Computed values

## BaMgGa2Al [I-4m2]
PET-MAD-S 1.6 (machine-learned potential) results
remark: without LO-TO splitting
highest phonon wavenumber at q = 0 (without LO–TO splitting): 240 cm-1